[PBEsol] pristine Mo(110), band of the umbrella of CH3 bonded to C (mixed with the antisymmetric deformation of CH3 bonded to C; the lower in wavenumber of 2 such; one mode per cell) at the reacting site before the step Et* → CH2=CH2* + H* (earlier: Et is adsorbed alone), A_cell = 1.1 nm² (remark: such values missed their lab check in r2SCAN+rVV10): ν̃_harm = 1359 cm-1
[PBEsol] amorphous SiO2 with a surface OH density of 4.1 nm⁻², band of the Si-O stretch of O bonded to Ru and Si (mixed with the Si-O stretch of OH bonded to Si; one mode per cell) at the reacting site before the step O-H* + O-Ru(EtCp)* → (O)2Ru* + EtCpH (earlier: Ru(EtCp)(dmpd) binds at O-H and loses dmpd as Hdmpd; dmpd = 2,4-dimethylpentadienyl), A_cell = 1.5 nm² (remark: such values missed their lab check in r2SCAN+rVV10; one small patch, and a learned potential made the glass): ν̃_harm = 975 cm-1
[PBEsol] β-Si3N4(0001) covered with NH2 (6.0 nm⁻²) and NH (6.0 nm⁻²), band of the rock of NH2 bonded to Si (mixed with the motion of the slab's own bonds; 7 modes per cell) at the reacting site before the step N-H* + HfI4 → N-HfI3* + HI, A_cell = 1.5 nm² (remark: such values missed their lab check in r2SCAN+rVV10): mean harmonic wavenumber weighted by IR intensity = 877 cm-1
[r2SCAN+rVV10] hydroxylated α-Al2O3(0001) surface with 15.3 bridging OH groups per nm², band of the antisymmetric deformation of CH3 bonded to Si (6 modes per cell) at the reacting site before the step O-SiMe3* + AlMe3 → O-AlMe2* + SiMe4 (earlier: SiMe3(NMe2) binds at O-H and loses NMe2 as HNMe2), A_cell = 1.4 nm² (remark: such values missed their lab check in r2SCAN+rVV10): mean harmonic wavenumber weighted by IR intensity = 1484 cm-1, harmonic frequency with H replaced by D = 1071 cm-1